Computed values

formula & space group & case & functional & result \\
\hline
MgSiO$_3$ perovskite & - & point defect Sn$_\text{Si}$, x_Sn = 25% & HSE06 & unit cell dimension a 5.047 Å; lattice parameter b 7.158 Å; lattice parameter c 4.879 Å; mean distance between the dopant and its 6 nearest neighbours 2.019 Å; relative change in mean atomic volume 8.977 % \\
Cd$_2$HgZnTe$_4$ & Amm2 & point defect Se$_\text{Te}$ (next to 2 Cd and 2 Hg), 1 in every 16 substituted & r²SCAN & unit cell dimension a 4.553 Å; lattice parameter b 9.088 Å; lattice parameter c 12.83 Å; mean distance between the dopant and its 4 nearest neighbours 2.679 Å; relative change in mean atomic volume -1.192 % \\
In$_6$AlAs$_6$Sb & R3m & point defect P$_\text{As}$ (site 6 of 6), x_P = 5.56% & r²SCAN & unit cell dimension a 4.311 Å; lattice parameter c 74.34 Å; mean distance between the dopant and its 4 nearest neighbours 2.579 Å; relative change in mean atomic volume -0.447 % \\
IrGe2 & Fm-3m & - & r²SCAN & unit cell dimension a 5.918 Å \\